Calculated properties

tetragonal Ca2SrAsBr3 [P4/mmm, #123] was studied in DFT-LDA, where its electron effective mass equals 0.36 m₀.
ScIn2AlO6 [R3] was studied in WC, where its electron effective mass equals 0.32 m₀.